r2SCAN predicts that Ag<sub>2</sub>AsPd<sub>5</sub> (I4/mmm) has a density of states within about 0.2 eV of the Fermi level of 0.480 states/eV per atom.